Within r2SCAN meta-GGA, a Ge-on-Te substitution in zinc-blende ZnTe (net charge -2 e) is found to have a direction-independent on-site spring constant k of germanium of 11.3 eV/Å².